{"compound": "interstitial O at the coincidence interface of B20 CoSi(001) with TiN(001)", "system": "one solute atom per 0.77 nm², with TiN strained -2.4% and -2.4% to fit a 4:9 surface-cell match at 0° rotation", "method": "DFT (r2SCAN)", "remark": "not checked against measurements; an idealized interface, with no sites tried inside the TiN; may not be fully relaxed; the host has moments that may be an artifact; the interface was relaxed in a higher electronic state", "ΔEFS of an interstitial solute, bulk CoSi site to TiN fracture surface (negative if bound) [eV]": -4.55}
{"compound": "α-cristobalite SiO2(101) with 4.9 single silanols per nm²", "system": "reaction O-AlMe2* → O-Al(CH2)* + CH4 (hydrogen transfer between ligands; following O-H* + AlMe3 → O-AlMe2* + CH4; the grafted Al is bonded to one O and one OH of the surface), 1.63 nm² cell", "method": "r2SCAN+rVV10", "d(H–C) at the TS (bond formed) [Å]": 1.36, "TS bond length of the C–H bond that is cleaved [Å]": 1.75, "TS bond length of the Al–C bond that is cleaved [Å]": 2.17, "lower bound on the magnitude of the imaginary frequency at the transition state [cm^-1]": 1234}
{"compound": "rutile TiO2 with 1 Be for Ti and 2 Ta for Ti in 8 formula units", "system": "lowest arrangement found, stress-free, space group Cm", "method": "DFT (PBEsol)", "remark": "not checked against measurements; the rutile cell is partly reconstructed", "lowest non-acoustic phonon frequency at the gamma point (24-atom cell, LO-TO splitting omitted) [cm^-1]": 48, "max. optical phonon freq. at Γ (24-atom cell, no NAC) [cm^-1]": 883}
{"compound": "N-decorated O vacancy near the interface of amorphous SiO₂ on amorphous InGaZnO₄", "system": "1.3 Å deep in a-InGaZnO₄, measured from interface 1", "method": "HISS", "remark": "one site in one model; the passivant doesn't stay bonded at the defect; includes a wider rearrangement of the stack; the same calculation in HSE06 missed its lab check", "+3/0 trap level above the valence band edge of amorphous InGaZnO₄ [eV]": 2.13}
{"compound": "Pt_4/W₂N(001), tetragonal β-Mo₂N prototype, unterminated", "system": "lowest-lying isomer found, unreacted with the support", "method": "RPBE", "remark": "the same calculation in r2SCAN+rVV10 missed its lab check; rests on an intact structure that is metastable against reacting with the surface; the surface is metastable, as it has a lower form", "−E_form per atom of the adsorbed cluster, relative to isolated adatoms (positive = stable) [eV]": -0.27, "single-atom removal energy, referenced to an isolated adatom on the surface [eV]": -0.03, "energy per atom above the bulk-metal reference [eV]": -0.44, "Eb/n relative to isolated gas-phase atoms (positive = bound) [eV]": 5.27}
{"compound": "diamond cubic silicon", "system": "Sn_Si-N_Si pair, ground-state structure at each charge state q", "method": "hybrid DFT (HSE06)", "E(0/−) - E_VBM [eV]": 0.95, "pressure coefficient of ε(0/-1) − EV [meV/GPa]": -9, "pressure coefficient of EC − ε(0/-1) [meV/GPa]": -9}
{"compound": "hydrogen interstitial near the interface between orthorhombic Hf₀.₅Zr₀.₅O₂(100) and amorphous SiO₂", "system": "on the a-SiO₂ side, 0.9 Å from interface 1, bonds: 1 O at charge +1, 1 Si at charge -1", "method": "hybrid DFT (HSE06)", "remark": "one site in one model; the H stays a proton, with its electrons on the stack's own atoms", "net spin polarization N↑ − N↓ in charge state 0 [Bohr magnetons]": 1, "H–O bond length, the shortest bond of the H atom, in charge state 0 [Å]": 1.006, "IAO charge on the hydrogen atom (q = 0) [e]": 0.40, "maximum Hirshfeld spin moment on a single atom (Zr), charge state 0 [Bohr magnetons]": 0.56}
{"compound": "dissociation of adsorbed CH₂ into CH* and H* on Si-terminated C54 TiSi₂(111)", "method": "harmonic transition-state theory on r2SCAN+rVV10//rev-vdW-DF2", "remark": "the same calculation in rev-vdW-DF2 missed its lab check on barriers", "base-10 logarithm of the forward reaction rate constant in s⁻¹ at 200 °C": 7.0, "base-10 logarithm of the forward reaction rate constant in s⁻¹ at 300 °C": 8.0, "base-10 logarithm of the forward reaction rate constant in s⁻¹ at 400 °C": 8.8, "log10 of the reverse rate constant in s⁻¹ at 300 °C, per site at unit coverages": 6.8}
{"compound": "adsorbate-free (100) surface of Si₀.₅Ge₀.₅ with p(2×2)-ordered tilted dimers", "system": "surface Ge atom (bonded to 3 Si, and to Al of the adsorbate; 0.3 Å below the adsorbate-free surface's top heavy atom) beside reacted AlEt3 (split into C4H10Al (on Ge) and C2H5 (on Si)), adsorption density 0.82 nm⁻²", "method": "r2SCAN ΔSCF on r2SCAN+rVV10 geometries", "remark": "its lab check passed, but had no case like this; one random arrangement of the alloy; a 3p hole stands in for the 3d one; other products may be lower", "Ge 3d5/2 core-electron binding energy (CEBE) from the adsorbate-free substrate's vacuum level on a scale anchored to one measured line [eV]": 33.73, "Ge 3d5/2 binding energy shift relative to the substrate peak [eV]": -0.18, "Ge 3d5/2 XPS shift due to initial-state effects, measured from the substrate's own peak [eV]": -0.25, "ΔBE_final(Ge 3d5/2) vs. substrate peak [eV]": 0.07}
{"compound": "one Na atom on free-standing monolayer 1T-ZrS2 with one S vacancy in the upper face", "system": "where it lands from below", "method": "r2SCAN+rVV10", "QB(Na) [e]": 0.90, "nearest-neighbour Na–S distance [Å]": 2.74}
{"compound": "SiCl₂ on Si-terminated Mo₅Si₃(110)", "method": "detailed balance with unit sticking on rev-vdW-DF2", "remark": "this method missed its lab check on binding energies", "common logarithm of the desorption rate coefficient k_des in s⁻¹ at 200 °C": -9.5, "common logarithm of the desorption rate coefficient k_des in s⁻¹ at 300 °C": -5.0, "common logarithm of the desorption rate coefficient k_des in s⁻¹ at 400 °C": -1.8}
{"compound": "an isolated pair of neutral Cd and Te atoms", "system": "lowest electronic state found, classical scattering by the repulsive part of the potential, by centre-of-mass energy", "method": "scalar-relativistic r2SCAN", "remark": "not checked against measurements", "σMT(E = 100 eV) [Å²]": 5.43, "σMT(E = 300 eV) [Å²]": 3.58, "σMT(E = 1000 eV) [Å²]": 2.04, "σMT(E = 3000 eV) [Å²]": 1.11}